DFT results

We ran vdW-DF3-opt2 on Sr3InO in Pm-3m and found that its electronic DOS in a window of about ±0.2 eV centered on the Fermi energy is 0.978 states/eV per atom. When K3CsFr2Cl6 in C2/m is calculated with GGA-PBEsol, the atomic volume is 36 Å3/atom.